{"formula": "cyclopentadiene dehydrogenation (CpH* → (Cp)* + H*) on Ir(100)", "xc": "rev-vdW-DF2", "C-H separation at the saddle point for the dissociating bond [Å]": 1.45, "ν‡ (magnitude of the imaginary frequency, fixed slab) [1/cm]": 738, "net Bader charge of the adsorbate at the transition state [e]": -0.06, "zero-point energy correction to the forward activation energy [eV]": -0.14}
{"formula": "transfer of one hydrogen atom from CH3CH(CH3)OH* to the surface, leaving CH3C(CH3)OH*, on Rh(111) initially covered with 1.9 Cp rings/nm²", "case": "slab area 1.57 × 10⁻¹⁴ cm² per cell", "xc": "rev-vdW-DF2", "C-H separation at the saddle point for the dissociating bond [Å]": 1.57, "ν‡ (magnitude of the imaginary frequency, fixed slab) [1/cm]": 872, "net Bader charge of the adsorbate at the transition state [e]": -0.03, "zero-point energy correction to the forward activation energy [eV]": -0.19}